First-principles data

## Sn5Ge7 (tin germanide) [No. 115]
PBEsol results
electronic DOS in a window of about ±0.4 eV centered on the Fermi energy: 0.108 states/eV per atom